Simulation summary

rev-vdW-DF2 run on SiHCl2 adsorbed on Si-terminated IrSi(011) (axes b < a < c) precovered with 4.4 PF3 per nm², 1.57 nm² cell (remark: this method missed its lab check on clean surfaces) finished: formation energy relative to HCl(g), SiH4(g) and H2(g) = -1.81 eV
HISS run on interstitial O near the interface of SiO2 on the polar faces of 4H-SiC, 3.9 Å into the amorphous SiO2 from interface 2, the C face, (000-1), of 4H-SiC against SiO2, bonded to 2 Si at charge 0, bonded to 2 Si at charge -2, Fermi level at the VBM of 4H-SiC, against O2 molecules (remark: one site in one model; includes a wider rearrangement of the stack; its rebonding leaves an atom further out short of a bond; the defect moves or rebonds away from this site; not converged with the cell's size; its depth differs with its charge; not checked against measurements) finished: formation energy of the defect with charge q = -2 = 3.04 eV
rev-vdW-DF2 run on Hf(cyclo[C(CH2)CHCHCHCH])(CH3O)(MeCp)(CH3) adsorbed on Hf/N-terminated HfN(100) (remark: this method missed its lab check; an adsorbate's ring lies on the surface, and has nearly left its metal) finished: ΔE_f [Hf(s), CH4(g), H2O(g), H2(g) reference] = 8.27 eV
RPBE//rev-vdW-DF2 run on CO-precovered Ru(0001) (5.9 CO per nm²) with adsorbed CH3O, 1.02 nm² cell (remark: the same calculation in rev-vdW-DF2 missed its lab check on clean surfaces) finished: formation energy relative to CH4(g), H2O(g) and H2(g) = 1.36 eV, change in adsorbate binding energy from the clean surface (positive = weakened, negative = strengthened) = 0.18 eV